{"formula": "InGa2NAs2", "sg": "P3m1", "xc": "PET-OMAD-S (machine-learned potential)", "bulk modulus B_0 [GPa]": 72}
{"formula": "AuSbSe2", "sg": "R3m", "xc": "MACE-MPA-0 (machine-learned potential)", "bulk modulus B_0 [GPa]": 15}
{"formula": "InAl2GaS6 (indium aluminum gallium sulfide)", "sg": "R3", "xc": "MACE-MPA-0 (machine-learned potential)", "bulk modulus B_0 [GPa]": 86}
{"formula": "FeV2NbO8 (iron vanadium niobium oxide)", "sg": "C2/m", "xc": "PET-OMat-S (machine-learned potential)", "remark": "not the ground state", "bulk modulus B_0 [GPa]": 202}
{"formula": "BeTe2 (beryllium telluride)", "sg": "Pa-3", "xc": "PBE", "bulk modulus B_0 [GPa]": 54}
{"formula": "Hg2Zn3S4Se", "sg": "R3m", "xc": "Stillinger-Weber (force field)", "bulk modulus B_0 [GPa]": 80}
{"formula": "Hf2VN3 (hafnium vanadium nitride)", "sg": "P-3m1", "xc": "MACE-MPA-0 (machine-learned potential)", "bulk modulus B_0 [GPa]": 264}
{"formula": "K4Cl3Br", "sg": "R-3m", "xc": "PBEsol", "bulk modulus B_0 [GPa]": 18}